Formula, Symmetry, System, Functional, Calculated bandgap energy [eV], observed
ordered Sn0.5Si0.5, P63/mmc, -, OFR2, 0.40, -
NiCu3(001), Pmmn, 17.2 Å thick layer, HSE12s, 0.00, "bulk Cu0.75Ni0.25 (alloy, Fm-3m): band gap 0 eV (metallic, no gap)"
Rh3Ni4, -, "(001) film, ≈12-Å-thick layer, film plane {100} in the underlying cubic frame, outermost Rh exchanged for Ru", HISS, 0.00, -
TiVO4, I-4m2, -, AM05, 0.00, -